First-principles data

compound & space group & method & result \\
\hline
orthorhombic Mg$_{4}$Al & Immm & optPBE-vdW & volume 21.5 Å3/atom \\
Ca3SiF2 & Cmcm & PET-MAD-S 1.6 (machine-learned potential) & bulk modulus K 46 GPa \\